Calculated properties

tetragonal ordered PbTe₀.₅S₀.₅ [P4/mmm]
functional: DFT-HSE06
remark: doubtful: it includes the strain energy of another functional's geometry
ΔH_mix relative to PbS (Fm3̄m) and PbTe (Fm3̄m): 93.50 meV atom⁻¹

cubic ordered PbTe₀.₇₅S₀.₂₅ [Pm3̄m]
functional: HSEsol
remark: doubtful: it includes the strain energy of another functional's geometry
ΔH_mix relative to PbS (Fm3̄m) and PbTe (Fm3̄m): 64.68 meV atom⁻¹